Within mBJ, ScAuO2 in R-3m is found to have a directionally averaged hole effective mass (harmonic mean) of 0.504 m_0.
Within LDA, In3AlN2As2 in Cm is found to have an atomic volume of 21 Å³ per atom.
Within r²SCAN, Ba2SrNb2O8 in R-3m (remark: without LO-TO splitting) is found to have a maximum zone-center phonon frequency (no LO-TO splitting) of 875 cm^-1.
Within MACE-MPA-0 (machine-learned potential), HfZrS3Se in Cm (remark: doubtful: it includes the strain energy of another functional's geometry) is found to have an E_f of -1.5 eV atom⁻¹.
Within PET-OMAD-S (machine-learned potential), Be4SiGe in R-3m is found to have a bulk modulus B of 90 GPa.
Within LDA, SrCaAl2Si2O8F2 in C2 (remark: doubtful: it includes the strain energy of another functional's geometry) is found to have an energy of mixing ΔE_mix (reference states: CaAlSiO4F and SrAlSiO4F, both in space group C2/c) of 0.707 meV/atom.
Within HSE06, Ge3HfO8 in P2/m is found to have a computed band gap of 3.4 eV.
MoPt3Al2 in P4/mmm (with the lattice vectors of MoRu3Al2) was studied in PBEsol+SOC, where its magnetization M equals 0.1 μ_B/atom.
As measured, BiFeO3 (perovskite) has a saturation moment per atom of 0.01 μB (in a saturating field, 5 K, weak ferromagnetism of canted antiferromagnet, epitaxial film, SQUID magnetometry). Within PBEsol, R-phase BiFeO3 ((10-10) in-plane biaxial strain of +2%) is found to have a magnetization M of 0.0 μ_B/atom.
Within r2SCAN+D3(BJ), VZr2Se2S4 in C2/m is found to have an E_f of -1.5 eV atom⁻¹.
Mg3Cu2In in P4/mmm was studied in r²SCAN, where its D(E) averaged from about 0.2 eV below to about 0.2 eV above EF equals 0.311 states/eV per atom.
Ba5OSe4 in Immm was studied in SCAN+rVV10, where its me* equals 0.56 m_0.